Calculated properties

| Crystal | Space group | Case | Method | Result |
|---|---|---|---|---|
| 3R beta-CuCNS | R3m | Ti substituting for Cu, 1 in 16 | MACE-MPA-0 (machine-learned potential) | substitutional energy -0.59 eV |
| Co2NiAg | P4/mmm | Pd substituting for Ni, 1 in 8 | PBEsol | a-axis length 3.600 Å; c 3.753 Å; ⟨d⟩ from the doped site to its 12 NNs 2.634 Å; per-atom volume change ΔV/V_0 1.328 % |
| RuSeTe | P21/c | - | MGGAC | harmonic mean of the directional hole effective masses 0.596 m₀ |
| (010)-oriented ordered Sn0.2Ge0.8Te surface | Cm | thickness t = 6.3 Å | PBEsol | mean nearest-neighbor separation 2.703 Å; geometric slab thickness excluding atomic radii 4.291 Å; minimum atomic pair distance r_min 2.563 Å |